Computed values

AM05 predicts that a nanosheet of Ga1 In5 Te6 has an electron effective mass of 0.15 m0. GGA-PBEsol gives hexagonal ordered Ge1.5Sn1.5N4 (P-6, No. 174) an electron effective mass of 0.16 m0. GGA-PBEsol gives orthorhombic ordered InSe0.5S0.5 (Pmn21, No. 31) an electron effective mass of 0.32 m0. GGA-PBE predicts that a nanosheet of monoclinic Hf1 Pt2 S6 (C2/m, No. 12) (number of layers: 1) has an electron effective mass of 0.82 m0.